DFT results

rhombohedral PtSn2Se6 in No. 148 / PET-OMat-S (machine-learned potential) (remark: doubtful: it includes the strain energy of another functional's geometry) / formation energy referenced to the P-3m1 phases of PtSe2 and SnSe2: -31.20 meV per atom